OH-terminated α-cristobalite SiO$_2$(101) with 4.9 single Si-OH groups per nm², band of the O-H stretch of weakly hydrogen-bonded OH bonded to Si (the lower in wavenumber of 2 such; 2 modes per cell) at the reacting site before the step Ru(chd)(CO)3 → Ru(chd)(CO)2* + CO (chd = 1,3-cyclohexadiene), supercell cross-section 1.6 nm²
functional: rev-vdW-DF2
remark: such values missed their lab check in r2SCAN+rVV10
intensity-weighted mean harmonic frequency: 3539 cm^-1

short-circuited stack of SrO-terminated SrRuO$_3$(001) bottom electrode, tetragonal P4mm BaTiO$_3$ (001) film and Pt(001) top electrode, TiO$_2$-ended film 17 cation planes thick, cubic perovskite SrRuO$_3$ and fcc Pt in-plane matched to the film, abrupt single-domain, polarization pointing down, plane numbering increasing along P
functional: r²SCAN+rVV10
remark: not checked against measurements
out-of-plane polar offset Δz(cation–anion) at cation plane 1: 0.05 Å
out-of-plane polar offset Δz(cation–anion) at cation plane 2: 0.12 Å
out-of-plane polar offset Δz(cation–anion) at cation plane 3: 0.13 Å
out-of-plane polar offset Δz(cation–anion) at cation plane 4: 0.12 Å
out-of-plane polar offset Δz(cation–anion) at cation plane 5: 0.13 Å
out-of-plane polar offset Δz(cation–anion) at cation plane 6: 0.12 Å

O3 adsorbed on fluorinated wurtzite ZnO(0001), with 5.6 bridging F per nm², coverage 0.92 per nm², intact
functional: r²SCAN+rVV10
remark: the gap nearly closes, so it's sensitive to the cell and method; the slab has an unscreened polarization field; a bond of the surface opens
non-local van der Waals contribution to the adsorption energy: -0.21 eV
ΔZPVE upon adsorption: 0.03 eV
highest harmonic wavenumber of the adsorbate: 1035 cm^-1

reaction Pt(CH2CHCH2)2* → Pt(CH2CHCH2)* + CH2CHCH2* on Si-terminated PtSi(011) (axes b < a < c) precovered with 3.8 CH2CHCH2 per nm², cell cross-section 1.58 nm^2
functional: harmonic transition-state theory on optB88-vdW//rev-vdW-DF2
remark: the same calculation in rev-vdW-DF2 missed its lab check on clean surfaces' barriers; the layer rearranges into a higher form than its reference, and a lower one may exist; no saddle, and the path may rise further; may be too fast, as any rise to the separated fragments isn't counted
decadic logarithm of the forward rate coefficient in s⁻¹ at 200 °C: 10.0
decadic logarithm of the forward rate coefficient in s⁻¹ at 300 °C: 10.6
decadic logarithm of the forward rate coefficient in s⁻¹ at 400 °C: 11.0

H abstraction from adsorbed BH$_2$OC(CF$_3$)(CHC(CF$_3$)(O)), giving BHOC(CF$_3$)(CHC(CF$_3$)(O))* + H*, on Ir(111)
functional: rev-vdW-DF2
remark: this method missed its lab check; a bond is so stretched that an adsorbate may be little more than its pieces; a lower, chelated state may have been missed; the path may not begin at the reactant's pose; no saddle was found on the path
activation energy along the proposed path, from the adsorbed reactant: 0.00 eV

bilayer of a-HfO$_2$ on top of a-InGa$_3$Zn$_2$O$_8$, Hf atom (bonded to 6 O at 2.01 to 2.25 Å and 1 F at 2.20 Å; bonded to the added F; 0.2 Å into the amorphous HfO2 from the interface) at an O vacancy with added 2 F (charge +2; 1.5 Å into the amorphous HfO2 from the interface) in a stack
functional: PBEsol ΔSCF on HSE06 geometries
remark: atoms' shifts narrowly missed their lab check; one small model of the interface; includes a wider rearrangement of the stack; the frozen core made Hf's shifts 21% too large in test molecules
Hf 4f chemical shift relative to the same atom in the absence of the defect: 0.37 eV
initial-state part of the defect-induced Hf 4f BE shift (same atom, with vs. without the defect): 0.32 eV
contribution of final-state screening to the hafnium 4f XPS shift compared with the same atom without the defect: 0.05 eV

non-crystalline Ga-Zn oxide of metal composition Ga:Zn = 1:2, Zn atom (bonded to 4 O; 3.30 Å from the defect) at interstitial H (charge -1; as a hydroxyl; nearest metals Zn at 2.3 Å, Zn at 2.4 Å, Zn at 2.4 Å, Zn at 2.7 Å and Ga at 2.9 Å)
functional: r2SCAN meta-GGA
remark: not checked against measurements; a learned potential made the glass; it may ionize in a larger cell; metals trap two of the electrons, and in HSE06 such forms are almost never as stable as charge +1; includes a lasting rearrangement of the glass; without the cell's charged background, about 0.2 eV higher per unit of positive charge; with the core hole its sign may differ
Zn 1s binding energy shift without final-state effects, relative to the Zn average in the defect-free film: -0.36 eV
initial-state Zn 1s core-level binding energy shift relative to the same atom in the defect-free structure: -0.01 eV

slab of Si(110) whose top-layer atoms are each capped with one H, etch step F2(g) → F (on a further H) + F (on the site's own Si), with the surface's Si-Si (the named bond) and Si-H parted, which frees HF, with the surface's Si-Si formed (the first reaction of F2 near the Si-Si back bond of (*Si)(*SiH)2SiF), supercell cross-section 1.25 nm²
functional: r²SCAN+rVV10
remark: this method missed its lab check on barriers; another bond may react more easily; no saddle was found
activation energy relative to the start of the reaction path: 0.00 eV

interstitial H in amorphous In-Ga-Sn oxide (In:Ga:Sn = 4:1:1), 155-atom sample no. 4, Fermi level at the conduction band minimum, against ½H2
functional: HSE06 hybrid DFT
remark: a learned potential made the glass; not checked against measurements; includes a lasting rearrangement of the glass
energy of formation at the most favourable site as a hydroxyl group with two neighbouring trapped electrons (charge -1): 0.52 eV

Ta-doped anatase TiO$_2$ (I41/amd) with 6.25% of the Ti sites substituted (1.8×10²¹ cm⁻³), periodically doped with neutral impurities, r2SCAN cell parameters from before doping, excluding SOC
functional: LAK on r²SCAN geometries
remark: not checked against measurements
Ω$_{cell}$ × rms electron–dopant matrix element M$_{kk}$′ for k and k′ 0.66 Å⁻¹ apart at 0.12 eV from the band edge: 3 eV Å³

amorphous InGaZnO_x (In/Ga/Zn molar ratio 1/2/1), Zn atom (bonded to 4 O at 1.93 to 2.04 Å) (the higher in coupling of 2 such), undefected host, quenched structure no. 5
functional: r2SCAN meta-GGA
remark: such values missed their lab check; a learned potential made the glass
⁶⁷Zn C_Q: 13.5 MHz
asymmetry η$_Q$ of the quadrupole coupling tensor: 0.61

bare (111)-oriented nickel surface, ordered monolayer of the thiol C10H5F17S (R-SH → RS* + ½ H2, R = 1H,1H,2H,2H-perfluorodecyl), 2.4 × 10¹⁴ molecules/cm², 1 per cell
functional: optB88-vdW on rev-vdW-DF2 geometries
remark: this kind of calculation missed its lab check; such changes were mostly too negative; noisy by about 0.05 eV
WF shift vs. uncoated substrate: -0.29 eV

β-silicon nitride (P6$_3$/m, hexagonal), defect pair of Hf substituting for Si and an O interstitial, N↑ − N↓ equivalent to 1 μB at q = -1 and 0 μB at q = -2, higher-lying local minimum at q = -1
functional: DD-r²SCAN
remark: one charge is never the lowest (negative U)
double acceptor level (-2/-1) above E$_v$: 2.52 eV
double acceptor level (-2/-1) below E$_c$: 4.44 eV

the gas-phase protolysis InH2Cl + H2 → InH3 + HCl
functional: ωB97M-V//ωB97X-D3(BJ)
ΔH$_{rxn}$ at 298 K: 110.8 kJ/mol
Gibbs free energy of the products relative to the reactants at 100 °C and 1 bar: 107.4 kJ/mol
Gibbs free energy of the products relative to the reactants at 200 °C and 1 bar: 106.7 kJ/mol
Gibbs free energy of the products relative to the reactants at 300 °C and 1 bar: 106.3 kJ/mol
Gibbs free energy of the products relative to the reactants at 400 °C and 1 bar: 106.0 kJ/mol

amorphous silicon nitride with excess silicon and 13 at.% incorporated H (SiN:H, simulated as Si$_{52}$N$_{56}$H$_{16}$), reaction Si-Si + NH3 → Si-NH2 + H-Si of one molecule with one Si-Si bond, at one 2.6 Å bond selected for low transition-state energy, attacked Si coordinated by 2 N and 2 Si, leaving Si by 1 N and 3 Si, its other bonds at 109°, 112° and 126° to the breaking bond
functional: PBE0-D3(BJ) on r²SCAN+rVV10 geometries
remark: the glass is a bond-switching model
calculated band gap at Γ of the host cell before the molecule is added: 4.08 eV
calculated E$_g$(Γ) of the cell in the reactant complex: 3.82 eV
calculated Γ–Γ gap of the periodic cell in the product configuration: 4.24 eV

Ta(N(CH3)2) adsorbed on Al-terminated Al3Ta(110) precovered with 17.2 Al per nm², cell cross-section 1.4 nm^2
functional: r²SCAN+rVV10//rev-vdW-DF2
remark: the same calculation in rev-vdW-DF2 missed its lab check on clean surfaces; the surface itself rearranges; an adsorbed state may be short-lived
formation energy relative to Ta(s), CH$_4$(g), NH$_3$(g) and H$_2$(g): 2.42 eV
ΔΔE_ads vs. clean surface (positive = weaker binding): -0.23 eV

SiH$_2$I$_2$ adsorbed on the clean AlN(10$\bar{1}$0) surface, adsorbed without dissociation, 1.08/nm²
functional: HSE06-D3//r²SCAN+rVV10
remark: not checked against measurements; at best metastable, as a reacted form is lower in r2SCAN+rVV10
energy of adsorption, negative when adsorption is favorable: -3.77 eV

Pt(PF$_3$)$_4$(g) + 4 H$_2$O$_2$(g) → Pt(s) + 4 POF$_3$(g) + 4 H$_2$O(g)
functional: optB88-vdW//rev-vdW-DF2
remark: this method missed its lab check, putting depositions too far uphill
reaction energy without zero-point or thermal corrections: -13.48 eV
reaction free energy at 200 °C with each gas at 1 bar: -15.40 eV
reaction free energy at 300 °C with each gas at 1 bar: -15.77 eV
reaction free energy at 400 °C with each gas at 1 bar: -16.12 eV

Ge(100)-(2×1):H, one H per surface dimer atom, reaction Ge-H* + GaMe3 → Ge-Me* + GaHMe2 (ligand's swap with surface hydrogen), periodic surface cell, 1.28 nm²
functional: HSE06-D3(BJ)//r²SCAN+rVV10
remark: not checked against measurements
energy barrier measured from the adsorbed state: 1.21 eV
transition-state energy relative to the separated reactants: 0.57 eV
backward barrier from the adsorbed products: 1.18 eV
overall activation energy, largest rise from any state to a later one, with desorption included: 1.21 eV

conversion of adsorbed Hf(NH)F₄ to adsorbed Hf(HF)NF₃ on the Hf/N-terminated HfN(100) surface
functional: RPBE//rev-vdW-DF2
remark: no saddle, and the path may rise further
activation energy along the proposed path, from the adsorbed reactant: 3.33 eV

perovskite SrZrO3 with 2 Sc for Zr and 1 O vacancy in 8 formula units, lowest arrangement found, stress-free, space group Pm, pseudocubic axes a ≤ b ≤ c
functional: DFT-LDA
remark: not checked against measurements
lattice parameter a: 4.039 Å
lattice parameter b: 4.042 Å
lattice parameter c: 4.050 Å
V per formula unit: 66.12 Å³
average bond angle at the anions bridging octahedra: 154.8 °
maximum angular distortion of the unit cell from 90°: 0.4 °

WS$_2$ (tungsten disulfide) (P6$_3$/mmc, hexagonal), 2H phase, stretched in the [10$\bar{1}$0] direction, transverse and shear stresses relaxed
functional: r²SCAN+rVV10
E (small strain): 242 GPa

amorphous In-Ga-Zn oxide (In:Ga:Zn = 5:1:3), Zn atom (bonded to 5 O; 2.69 Å from the defect) at interstitial H (charge -1; as H on metal; nearest metals In at 1.8 Å, In at 2.0 Å, Zn at 2.5 Å, Zn at 2.7 Å and In at 2.9 Å)
functional: LAK on r²SCAN geometries
remark: such values missed their lab check; a learned potential made the glass; usually not the lowest form at this charge
⁶⁷Zn C_Q: -14.5 MHz

interstitial O in non-crystalline In-Zn oxide of metal ratio In:Zn = 2:1, mean of the values at the individual sites
functional: HSE06 (relaxed in HSE06) + transition-state theory with r²SCAN prefactors
remark: a learned potential made the glass; not checked against measurements; it may sooner change its charge at most sites; a lower hop is often missed
log10 Γ for the lowest-barrier hop of the O–O bond onto a different pair of O, Γ in s⁻¹, q = 0, 100 °C: -5.6
log10 Γ for the lowest-barrier hop of the O–O bond onto a different pair of O, Γ in s⁻¹, q = 0, 250 °C: -0.1
log10 Γ for the lowest-barrier hop of the O–O bond onto a different pair of O, Γ in s⁻¹, q = 0, 400 °C: 2.9